First-principles data

| crystal | space group | method | remark | result |
|---|---|---|---|---|
| Na2Np2VS6 | C2/m, no. 12 | HSE06 | - | computed Eg^dir 1.48 eV |
| CsSmO2 | P63/mmc | HSE06 | 4f levels left out | computed Eg^dir 4.36 eV |
| BiFe(SeO3)3 | P2_12_12_1, no. 19 | HSE06 | - | computed Eg^dir 3.64 eV; bandgap calculated with spin–orbit coupling (SOC) 3.56 eV |
| Na3Tl3SnO8 | R-3m | HSE06 | - | computed Eg^dir 2.16 eV; bandgap calculated with spin–orbit coupling (SOC) 2.15 eV; computed SOC-corrected minimum direct gap 2.15 eV |